tetragonal CoMo [P4/mmm] by LDA -> net magnetization 0.61 μB per atom
orthorhombic BrPV2 [Amm2] by vdW-DF -> net magnetization 0.00 μB per atom
FeCo2NiB2 [Cm] by PBE -> net magnetization 0.63 μB per atom
tetragonal Al3CoIrNi [P4mm], same cell size and shape as IrPtNiAl3 by PBEsol -> net magnetization 0.06 μB per atom